transition-state theory on optB88-vdW//r²SCAN+rVV10 (no better than guessing on published processes) run on clean Ru(0001) relative to clean a-Al2O3, initial uptake of tricarbonyl(trimethylenemethane)ruthenium with no inhibitor, 10 Pa precursor partial pressure (remark: r2SCAN+rVV10 missed its lab check on sticking probabilities; first steps on ideal surfaces, not a film's selectivity; one patch of a glass that a learned potential made; the limits are for a further step that takes 1 s or no time; this approach missed its lab check on selectivity; uptake on Ru(0001) may be too high) finished: lower limit of log10 of the uptake rate on Ru(0001) divided by that on uncovered Al2O3 at 150 °C = 0.0, lower limit of log10 of the uptake rate on Ru(0001) divided by that on uncovered Al2O3 at 250 °C = 0.3, lower limit of log10 of the uptake rate on Ru(0001) divided by that on uncovered Al2O3 at 350 °C = 0.9, upper limit of log₁₀ of R(Ru(0001))/R(unterminated Al2O3) at T = 150 °C = 3.0, upper limit of log₁₀ of R(Ru(0001))/R(unterminated Al2O3) at T = 250 °C = 3.1, upper limit of log₁₀ of R(Ru(0001))/R(unterminated Al2O3) at T = 350 °C = 3.1